Compound & Space group & System & Functional & Remark & Result \\
\hline
CdAl4P4Te & R3m & - & HISS & - & V/N 23 Å³ per atom \\
Ti4CN3 & Pmmm & - & PET-OMAD-S (machine-learned potential) & - & enthalpy of formation -1.7 eV/atom \\
C5Si3 & Cm & - & HSE & - & calculated energy band gap 2.1 eV \\
LiInS2 & P-4m2 & - & GGA-PBEsol & - & orientationally averaged effective hole mass (harmonic average) 0.563 mₑ; VRH shear modulus G 16.97 GPa; E$_{Hill}$ 44.91 GPa; stiffness matrix element C11 85.49 GPa; stiffness matrix element C12 18.98 GPa \\
BaInGeH & P3m1 & on the lattice of SrInGeH & r²SCAN & doubtful: two programs disagree under PBEsol; without LO-TO splitting & highest-frequency Γ mode without LO–TO splitting 1060 1/cm \\
In3GaAlP5 & Cm & - & PBE0 & - & calculated energy band gap 2.6 eV \\
monoclinic MoWTaHf & Pm & - & GGA-PBEsol & - & electrical resistivity at 300 K 18 uOhm cm \\
cubic perovskite BaMoO3 & Pm-3m & -1% uniaxial strain along [001] & LDA (VWN) & - & electronic DOS in a window of about ±0.2 eV centered on the Fermi energy 0.377 states/eV per atom \\
rhombohedral SnLa$_2$MgO$_6$ & R-3 & +2.4% axial strain along [0001] at fixed cross-section & HISS & - & calculated energy band gap 7.1 eV \\
Zn2SnSiO6 & R3 & +1.2% biaxial strain in the (11-20) plane & GGA-PBEsol & without LO-TO splitting & highest-frequency Γ mode without LO–TO splitting 727 1/cm \\
tetragonal Pd$_2$W & I4/mmm & - & GGA-PBEsol & - & minimum optical phonon frequency ω$_{min}$ at the Γ point (imaginary modes negative) 110.1 1/cm \\
trigonal Bi$_6$Ga$_5$In & P3m1 & - & HSE & - & V/N 33 Å³ per atom \\